Task: estimate the r²SCAN on HSE06 geometries result for C on Si's site next to a vacancy of N in β-Si3N4 [P63/m] (charge -2, spin 1/2, on the N site with 3 Si at a mean 1.74 Å, about C1 symmetry, nucleus: Si with 4 N at 1.72 to 1.77 Å, 3.05 Å from the atom with the most spin).
Answer: net spin on the atom (in its Voronoi cell) 0.021 electrons

Task: estimate the r²SCAN-D4/SMD//B3LYP-D4 result for F⁻-promoted Si–Ge bond hydrolysis of the SiGe cluster model Si(GeH$_3$)(OH)$_2$-GeH$_3$ in water (3 further explicit waters, etchant at 1 mol/L, an alternative to the lowest path found, associative path) (remark: this method missed its lab check; ωB97M-V's barriers for Ge and SiGe are far above those from measured etch rates).
Answer: Gibbs energy barrier at 25 °C (largest rise from the reactants or any minimum reached first) 53.4 kJ/mol

Q: What does HSEsol give for a H$_{\mathrm{i}}$ center in cuprite (Cu$_2$O) (in its lowest form at each charge) (remark: not checked against measurements)?
A: The relaxation volume (charge +1, Fermi level at the valence band top) is 6.2 Å³, the relaxation volume (charge +1, Fermi level at the conduction band bottom) is 9.9 Å³, the slope of the formation energy with tensile biaxial strain in the (001) plane (charge +1, Fermi level at the valence band top, minimum over orientations) is -37 meV/%, the slope of the formation energy with tensile biaxial strain in the (001) plane (charge +1, Fermi level at the valence band top, maximum over orientations) is 0 meV/%, the slope of the formation energy with tensile strain under uniaxial stress along [110] (charge +1, Fermi level at the valence band top, minimum over orientations) is -16 meV/% and the slope of the formation energy with tensile strain under uniaxial stress along [110] (charge +1, Fermi level at the valence band top, maximum over orientations) is 2 meV/%.

Q: What does RPBE + Boltzmann transport with electron-phonon scattering give for B2 ScCu (remark: the same calculation in r2SCAN missed its lab check on Hall coefficients for a constant mean free path)?
A: The ordinary weak-field Hall coefficient at 295 K (negative if electron-like) is 0.400 ×10⁻¹⁰ m³/C and the phonon-limited Hall mobility at 295 K is 2.1 cm²/(V s).